Computed values

gas-phase reaction Sn(OMe)4 → Sn(OMe)3 + OMe by ωB97M(2)//PBE0-D3(BJ) (remark: not checked against measurements) → BDE at 298 K 309.4 kJ mol⁻¹
the gas-phase reaction Co(SiH3)(CO)4 → Co(SiH3)(CO)3 + CO by CCSD(T)//PBE0-D3(BJ) (remark: a large T1 diagnostic) → BDE at 298 K 144.5 kJ mol⁻¹
gas-phase reaction MgCl(OtBu) → MgCl + OtBu by CCSD(T)//PBE0-D3(BJ) (remark: not checked against measurements) → BDE at 298 K 410.3 kJ mol⁻¹
gas-phase reaction GeF4(OH2) → GeF4 + H2O by ωB97M(2)//PBE0-D3(BJ) (remark: not checked against measurements) → BDE at 298 K 27.0 kJ mol⁻¹
gas-phase reaction Rh(iPr-amd)(chd) → Rh(chd) + iPr-amd, chd: 1,3-cyclohexadiene, iPr-amd: N,N'-diisopropylacetamidinato by r2SCAN-D4//PBE0-D3(BJ) (remark: not checked against measurements; a structure keeps a stray imaginary mode) → BDE at 298 K 412.9 kJ mol⁻¹
gas-phase reaction CoCl3 → CoCl2 + Cl by CCSD(T)//PBE0-D3(BJ) (remark: a large T1 diagnostic) → BDE at 298 K 181.1 kJ mol⁻¹
gas-phase reaction As(OMe)3 → As(OMe)2 + OMe by r2SCAN-D4//PBE0-D3(BJ) (remark: not checked against measurements) → BDE at 298 K 302.9 kJ mol⁻¹
gas-phase reaction SiMe3Et → SiMe3 + Et by ωB97M(2)//PBE0-D3(BJ) → BDE at 298 K 375.2 kJ mol⁻¹